r2SCAN+D3(BJ) run on MgYPdGa (space group F-43m) finished: energy of formation = -0.68 eV per atom
HSE06 run on TaTiMoP3 (space group R3) (remark: doubtful: it includes the strain energy of another functional's geometry) finished: energy of formation = -1.04 eV per atom
SevenNet-0 (machine-learned potential) run on Hf4InGaN2 (space group P-6m2) finished: energy of formation = -1.11 eV per atom
SCAN run on Ag2AlInSeS3 (space group P1) (remark: doubtful: it includes the strain energy of another functional's geometry) finished: energy of formation = -0.70 eV per atom
r2SCAN run on AgCuZnTiSe4 (space group I-4) finished: energy of formation = -0.70 eV per atom
optB88-vdW run on Hf2PtNiGe2 (space group P-4m2) finished: energy of formation = -0.84 eV per atom
RPA@r2SCAN run on SnC7 (space group P-43m) finished: energy of formation = 1.30 eV per atom
LDA run on Ca2In4SO7 (space group R3m) (remark: doubtful: it includes the strain energy of another functional's geometry) finished: energy of formation = -2.05 eV per atom
vdW-DF-C09 run on ZnCdSe2 (space group P-4m2) finished: energy of formation = -0.55 eV per atom
BEEF-vdW run on In4AlSbP4 (space group Imm2) finished: energy of formation = -0.23 eV per atom
PBEsol run on Cr2CSn (space group P63/mmc) finished: energy of formation = -0.02 eV per atom
RPA@PBEsol run on Ti2CrFe (space group Fm-3m) (remark: doubtful: it includes the strain energy of another functional's geometry) finished: energy of formation = -0.13 eV per atom
LDA run on NaAsSe2 (space group R3m) finished: energy of formation = -0.52 eV per atom
TM run on K2Na2TiTe4 (space group C222) (remark: doubtful: it includes the strain energy of another functional's geometry) finished: energy of formation = -0.86 eV per atom
MACE-MPA-0+D3(BJ) (machine-learned potential) run on Y2LuAlS6 (space group R3) finished: energy of formation = -1.91 eV per atom
r2SCAN run on Ra2Be4As3P (space group Amm2) finished: energy of formation = -0.74 eV per atom
SCAN run on ZrPtGe (space group F-43m) (remark: doubtful: it includes the strain energy of another functional's geometry) finished: energy of formation = -1.33 eV per atom
optB88-vdW run on Ti4Al (space group I4/m) finished: energy of formation = -0.18 eV per atom
r2SCAN+rVV10 run on scheelite-type PWO (space group I41/a) finished: energy of formation = -2.11 eV per atom [measured: formation enthalpy -1121.3 kJ/mol (tetragonal, 298 K)]
PBEsol run on ZrAg5 (space group P-62m) finished: energy of formation = -0.03 eV per atom
r2SCAN run on Pd3CuGa2 (space group P4/mmm) finished: energy of formation = -0.48 eV per atom
PBEsol run on Mn9Co2Pt (space group P-3m1) finished: energy of formation = -0.03 eV per atom
LDA run on ScCuIn (space group P63/mmc) finished: energy of formation = -0.40 eV per atom
HSE06 run on Mg2PdPtH8 (space group C2/m) finished: energy of formation = -0.23 eV per atom